Simulation summary

r2SCAN+SOC predicts that strontium hafnate (SrHfO3) [R-3c] has a spin splitting ΔE_VB of 0.00 meV, a valence-band linear Rashba/Dresselhaus spin-splitting coefficient of 0.00 eV Å, a conduction-band spin-orbit splitting Δ_SO of 0.26 eV, a spin-splitting energy ΔE (CB) of 0.00 meV and a spin-splitting parameter α of the conduction band of 0.00 eV Å.
r2SCAN+SOC predicts that LiTl4I5 [R-3m] has a spin splitting ΔE_VB of 0.00 meV, a valence-band linear Rashba/Dresselhaus spin-splitting coefficient of 0.00 eV Å, a spin-splitting energy ΔE (CB) of 0.00 meV and a spin-splitting parameter α of the conduction band of 0.00 eV Å.
r2SCAN+SOC gives AgBiSCl2 [Cmcm] a spin splitting ΔE_VB of 0.00 meV, a valence-band linear Rashba/Dresselhaus spin-splitting coefficient of 0.00 eV Å, a spin-splitting energy ΔE (CB) of 0.00 meV and a spin-splitting parameter α of the conduction band of 0.00 eV Å.
r2SCAN+SOC predicts that Rb3LaAc2O6 [C2/m] has a spin splitting ΔE_VB of 0.00 meV, a valence-band linear Rashba/Dresselhaus spin-splitting coefficient of 0.00 eV Å, a spin-splitting energy ΔE (CB) of 0.00 meV and a spin-splitting parameter α of the conduction band of 0.00 eV Å.